| compound | case | method | remark | segregation energy from a substitutional site in bulk NiAl (negative if bound) (most stable site) [eV] |
|---|---|---|---|---|
| Ag substituting for Ni at the Σ3 (111)[1-10] symmetric tilt grain boundary in NiAl with the CsCl structure | 0.57 nm² per solute atom | DFT (r2SCAN) | not checked against measurements | -0.32 |